Calculated properties

Q: What does rev-vdW-DF2 give for the reaction AlH2(N(CH3)2)* → AlH2* + N(CH3)2* on Al-terminated RuAl(100) (remark: this method puts whole depositions too far uphill)?
A: The reaction energy relative to isolated adsorbed species, without coadsorbate interactions is 0.70 eV.

Q: What does PBEsol on HSE06 geometries give for the Cu_i defect in sapphire (Al2O3) (charge 0, spin 1/2, about C1 symmetry, nucleus: O with 4 Al at 1.84 to 2.10 Å and 1 Cu at 2.35 Å, 2.1 Å from the atom with the most spin) (remark: this charge is never the stable one)?
A: The a_iso(¹⁷O) is -146 MHz, the axial component of the ¹⁷O hyperfine tensor, (A∥ − A_iso)/2 is -11.2 MHz and the net spin within the atom's Voronoi cell is 0.085 electrons.

Task: estimate the RPBE + Boltzmann transport with electron-phonon scattering result for Hf2Hg in I4/mmm (remark: the same calculation in r2SCAN missed its lab check on Hall coefficients for a constant mean free path; the lattice has imaginary phonons at 295 K in one or more functionals).
Answer: initial slope dρ_H/dB of the ordinary Hall resistivity for B ∥ a at 295 K (negative if electron-like) 0.467 ×10⁻¹⁰ m³/C, low-field ordinary Hall coeff. (295 K, B ∥ c, n-type negative) 1.86 ×10⁻¹⁰ m³/C, ordinary ⟨RH⟩ (295 K, B → 0, orientation average) 0.930 ×10⁻¹⁰ m³/C and μ_Hall (295 K, e-ph scattering only, from direction-averaged quantities) 1.7 cm2/V·s

Q: What does optB88-vdW//rev-vdW-DF2 give for RhCl(PF3) on Rh(111) (remark: the same calculation in rev-vdW-DF2 missed its lab check)?
A: The formation energy w.r.t. Rh(s) + HCl(g) + HF(g) + PH3(g) + H2(g) is -3.43 eV.

Task: estimate the PBE0-D3(BJ)//ωB97X-D3(BJ) result for the gas-phase dissociative electron attachment e⁻ + GeMe3Br → GeMe3⁻ + Br (remark: not checked against measurements).
Answer: thermochemical threshold at 0 K 2.77 eV

Task: estimate the ωB97M-V//r2SCAN+rVV10 result for the reaction Mg* + Cl* + H(Me2amd)(g) → Mg(Me2amd)* + HCl(g) (Me2amd = N,N'-dimethylacetamidinate) at a top Mg atom (originally bonded to 5 Cl) on MgCl2(10-14) (1.56 nm² cell) (remark: not checked against measurements).
Answer: ligand-uptake reaction energy 0.33 eV

Q: What does r2SCAN molecular dynamics give for the Si PKA in ordered Si0.5Ge0.5 in F-43m, #216 (T = 0 K, N = 144 atoms, CN = 4 (Ge), PKA direction [-1 1 0.2], 43° off the PKA→Ge bond vector, impact parameter b = 0.5 Å to Si 3.9 Å ahead)?
A: The maximum kinetic energy of any atom other than the PKA at a recoil energy of 6.91 eV is 2.0 eV, the maximum kinetic energy of any atom other than the PKA at a recoil energy of 8.29 eV is 2.2 eV, the maximum kinetic energy of any atom other than the PKA at a recoil energy of 9.95 eV is 2.4 eV, the maximum kinetic energy of any atom other than the PKA at a recoil energy of 10.9 eV is 2.5 eV and the maximum kinetic energy of any atom other than the PKA at a recoil energy of 11.9 eV is 1.2 eV.

Q: What does B3LYP-D4/C-PCM with 12 explicit outer waters give for [Ce(OH)3(H2O)4]+ in water (spin singlet, pentagonal-bipyramidal coordination)?
A: The mean Ce–O(hydroxo) distance is 2.182 Å, the mean bond length ⟨Ce–Ow⟩ is 2.547 Å, the mean number of solute–H···OH₂ hydrogen bonds to the outer waters is 10 and the average number of hydrogen bonds accepted from outer-sphere water molecules is 5.

Task: estimate the DFT (r2SCAN) result for P42/nmc tetragonal ZrO2, Tb on 6.25% of cation sites, compensating O vacancies on 1.56% of O sites (relaxed lattice parameters and positions (zero stress), one Zr30Tb2O63 SQS, no configurational averaging) (remark: the same calculation in r2SCAN+rVV10 missed its lab check).
Answer: average low-frequency dielectric constant at constant strain 47.4, smallest principal static relative permittivity, strain-clamped 20.8, intermediate principal low-frequency dielectric constant at constant strain, ionic plus electronic 59.1 and maximum principal static dielectric constant, strain-clamped 62.4

Task: estimate the r2SCAN+rVV10 on rescaled rev-vdW-DF2 geometries result for one substitutional zinc atom on the molybdenum sublattice 2.4 Å below the hexagonal MoSi2(10-11) surface terminated by silicon (remark: the same calculation in rev-vdW-DF2 missed its lab check on pure metals; metastable, as a structure with a displaced host atom lies lower).
Answer: E_sub (Zn replacing Mo, solid Zn and Mo as references) 2.93 eV and impurity segregation energy, E(this site) − E(same site type 4.6 Å deep) -0.66 eV

Task: estimate the harmonic transition-state theory on optB88-vdW//rev-vdW-DF2 result for the Ir(CH2CHCH2) + O → Ir(CH2CHCH) + OH reaction with all species adsorbed on Ir(211) (remark: the same calculation in rev-vdW-DF2 missed its lab check on barriers).
Answer: base-10 logarithm of the per-site forward rate constant in s⁻¹ at 200 °C and unit coverages -1.8, base-10 logarithm of the per-site forward rate constant in s⁻¹ at 300 °C and unit coverages 0.7, base-10 logarithm of the per-site forward rate constant in s⁻¹ at 400 °C and unit coverages 2.5 and 300 °C reverse rate constant per site at unit coverages, log10(k/s⁻¹) 0.6

Task: estimate the transition-state theory on r2SCAN+rVV10 result for the reaction Mo(NMe2)4 → Mo(NMe2)3* + NMe2* (Mo(NMe2)4 = tetrakis(dimethylamido)molybdenum) on clean Ru(0001) (surface cell area 1.01 nm², p = 10 Pa) (remark: this method missed its lab check on sticking probabilities; a structure isn't fully relaxed; crowded by its periodic images; the path was followed in a higher electronic state; with estimated vibrations).
Answer: lg(r_net / s⁻¹) per site, competing pathways excluded, T = 150 °C 4.2, lg(r_net / s⁻¹) per site, competing pathways excluded, T = 250 °C 4.1, lg(r_net / s⁻¹) per site, competing pathways excluded, T = 350 °C 4.1 and lg(r_net / s⁻¹) per site, competing pathways excluded, T = 450 °C 4.1

Q: What does DFT (r2SCAN) give for an ordered substitutional alloy with Ti occupying 1/16 of the Ge sites in Ge in Fd-3m, #227 (Ge15Ti (F-43m), uncharged cell, stretched in the [111] direction with all other strains free to relax)?
A: The transverse strain perpendicular to the loading direction and to [1-10] at 15% tensile strain is -2.5 %, the transverse strain perpendicular to the loading direction and to [1-10] at 17.5% tensile strain is -3.0 %, the transverse strain perpendicular to the loading direction and to [1-10] at 18.6% tensile strain is -3.2 % and the transverse strain perpendicular to the loading direction and to [1-10] at 20% tensile strain is -3.4 %.

Task: estimate the r2SCAN+rVV10 result for a free-standing (001) film of 6 cation layers cut from monoclinic (P21/c) ZrO2 (with 2 HF taken up on each face per 27 Å² cell) (remark: not checked against measurements; sensitive to the arrangement of H; the k-mesh can miss a band edge).
Answer: IP (average of both sides) 7.44 eV, electron affinity averaged over both surfaces 3.16 eV and theoretical Eg (counting any surface states) 4.27 eV

Task: estimate the LAK on r2SCAN geometries result for an H atom (of a hydroxyl; nearest O at 0.969 and 2.64 Å; its O has Zn at 1.95 Å (which has 4 O), Zn at 2.07 Å (4 O), In at 2.35 Å (6 O)) at interstitial H (charge +1; as a hydroxyl; nearest metals Zn at 2.4 Å, Zn at 2.5 Å, In at 2.7 Å, Ga at 3.5 Å and In at 3.6 Å) in amorphous InGaZnO4 of low density (5.24 g/cm³) (remark: such values missed their lab check, which had only other elements; a learned potential made the glass).
Answer: ²H C_Q 0.295 MHz and asymmetry ηQ of the quadrupole coupling tensor 0.02

Task: estimate the r2SCAN+rVV10 result for an MFM capacitor of tetragonal (P4mm) BaTiO3 (001) with its Ir-terminated IrAl(001) top and bottom electrodes shorted (16 cation planes thick, ending in TiO2 below and BaO above, CsCl-type IrAl strained to fit the film, abrupt single-domain model, polarized toward the top interface, planes counted from the interface that the polarization points away from) (remark: not checked against measurements; the electrode is strained by up to 6.2%).
Answer: electronic density of states D(EF) in cation layer 13 0.00083 per eV per cation, electronic density of states D(EF) in cation layer 14 0.00042 per eV per cation, electronic density of states D(EF) in cation layer 15 0.014 per eV per cation and electronic density of states D(EF) in cation layer 16 0.054 per eV per cation